Computed values

| Formula | Symmetry | System | Theory | Result |
|---|---|---|---|---|
| PtTiSr | P4/nmm | - | DFT-r2SCAN | incompressibility 53 GPa |
| AlMn2MgGe2 | P4mm | - | DFT-r2SCAN | resistivity–mean free path product along the worst axis 36.7 ×10⁻¹⁶ Ω m² |
| Y(SeO3)F | P21/c | - | r2SCAN with spin–orbit coupling | spin-orbit-induced spin splitting in the valence band 0.00 meV; coefficient α of the SOC-induced valence-band spin splitting 0.00 eV Å; spin splitting of the conduction band 0.00 meV; conduction-band spin-splitting coefficient α 0.00 eV Å |
| Zn2Pt2Zr | I4/mmm | - | DFT-r2SCAN | reflectivity for light of wavelength 450 nm 46 %; reflectivity for light of wavelength 550 nm 52 %; reflectivity for light of wavelength 633 nm 52 %; reflectivity for light of wavelength 650 nm 52 % |
| K4FrCl5 | Immm | - | r2SCAN+rVV10 | average Bader charge of Fr 0.85 e; average Bader charge of K 0.86 e; average Bader charge of Cl -0.86 e |
| SnPt2SrSb | P21/m | - | DFT-r2SCAN | Pt 5d PDOS per atom integrated over occupied states 9.2; platinum 5d band centre (filled states only, Fermi level at zero) -3.55 eV; Sn 5s PDOS per atom integrated over occupied states 1.5; tin 5s band centre (filled states only, Fermi level at zero) -7.81 eV; Sn 5p PDOS per atom integrated over occupied states 2.9; tin 5p band centre (filled states only, Fermi level at zero) -3.37 eV |
| PdNi3Ca2P4 | P-4m2 | - | DFT-r2SCAN | plasma frequency ω_p 3.71 eV; root mean square (RMS) electron velocity on the Fermi surface 3.69 ×10⁵ m/s; ρ·λ 15.4 ×10⁻¹⁶ Ω m²; lowest plasma frequency ω_p 2.90 eV; largest principal value of ω_p 4.05 eV; ρ × λ (best axis) 13.2 ×10⁻¹⁶ Ω m² |
| AgAu7In2Bi2 | C2/m | - | DFT-r2SCAN | Ag 4d PDOS per atom integrated over occupied states 9.9; silver 4d band centre (filled states only, Fermi level at zero) -4.53 eV; Au 5d PDOS per atom integrated over occupied states 9.7; gold 5d band centre (filled states only, Fermi level at zero) -4.59 eV; In 5s PDOS per atom integrated over occupied states 1.4; indium 5s band centre (filled states only, Fermi level at zero) -5.49 eV |
| Ta4CoB | P4/mcc | - | DFT-r2SCAN | Fermi-level density of states g(E_F) in the presence of SOC 0.61 per eV per atom; cohesive energy per atom with spin-orbit coupling (SOC) 7.16 eV atom⁻¹ |
| ReAcRb2N4 | Pmn21 | - | DFT-r2SCAN | m_h* (∥ a) 2.3 m0; hole eff. mass (c direction) 3.2 m0; effective mass of holes in the b direction 3.3 m0 |
| Pa2KCs2O7 | I4/mmm | - | DFT-r2SCAN | Pa 5f PDOS per atom integrated over occupied states 1.6; protactinium 5f band centre (filled states only, Fermi level at zero) -1.50 eV; O 2p PDOS per atom integrated over occupied states 4.7; oxygen 2p band centre (filled states only, Fermi level at zero) -1.63 eV |
| SeS2 | P1 | - | r2SCAN+rVV10 | Se 4p PDOS per atom integrated over occupied states 4.0; selenium 4p band centre (filled states only, valence band top at zero) -3.12 eV; S 3p PDOS per atom integrated over occupied states 4.1; sulfur 3p band centre (filled states only, valence band top at zero) -3.90 eV |
| Sn4AgCu3Sr2 | P-4m2 | - | DFT-r2SCAN | Sr-site V_zz 2.00 ×10²¹ V/m²; asymmetry parameter η of the Sr EFG tensor 0.01; Sr NQCC (absolute value) 14.8 MHz; highest nuclear quadrupole resonance frequency of strontium 2.46 MHz; Ag-site V_zz -0.65 ×10²¹ V/m²; asymmetry parameter η of the Ag EFG tensor 0.00 |
| Rb2Li2SnO4 | C2/m | 119Sn Mössbauer spectrum | DFT-r2SCAN | isomer shift (IS) at the Sn site relative to CaSnO3 or SnO2 0.38 mm/s; quadrupolar splitting for Sn 1.06 mm/s; Sn-site V_zz 11.1 ×10²¹ V/m²; asymmetry parameter η of the Sn EFG tensor 1 |
| InCo4O8 | C2/m | - | r2SCAN+U | average Bader charge of Co 1.55 e; average Bader charge of In 2.03 e; average Bader charge of O -1.03 e |
| K5AsS4F2 | Amm2 | - | r2SCAN+rVV10 shifted to the HSE06 gap | n_∞ 1.76; high-frequency relative permittivity 3.09; real refractive index (589 nm) 1.81; long-wavelength Δn 0.016; birefringence value (Δn) at λ = 589 nm 0.018; Abbe's number 21 |